Calculated properties

Calculations on hexagonal Hf4AuSnN2 (P-6m2) with PET-OMat-S (machine-learned potential) yield a ΔE_f of -1.11 eV atom⁻¹. With r2SCAN meta-GGA, we obtain for orthorhombic Cs2ZnSi (Cmcm) a ΔE_f of -0.09 eV atom⁻¹. Calculations on rhombohedral Sr2NBr (R3m) with DFT (PBEsol) yield a ΔE_f of -1.42 eV atom⁻¹. With DFT-LDA, we obtain for CrB-type YSi (Cmcm) a ΔE_f of -0.94 eV atom⁻¹. As measured, YSi (Cmcm) has a formation enthalpy of -135 kJ/mol (298 K). With MS-B86bl, we obtain for tetragonal CaZr2Pt2 (I4/mmm) a ΔE_f of -0.86 eV atom⁻¹. With HSE06 hybrid DFT, we obtain for rhombohedral LaAl4AgS8 (R3m) a ΔE_f of -1.30 eV atom⁻¹. Calculations on trigonal GeGaAsSe (P3m1) with TM (remark: doubtful: it includes the strain energy of another functional's geometry) yield a ΔE_f of -0.29 eV atom⁻¹. Calculations on trigonal LaZrCo2Pb2 (P-3m1) with DFT (PBEsol) yield a ΔE_f of -0.30 eV atom⁻¹.